KNiCoS2 (I-4m2, #119) was studied in r2SCAN meta-GGA (remark: the magnetic order is undecided), where its net spin moment equals 0.00 μB per atom.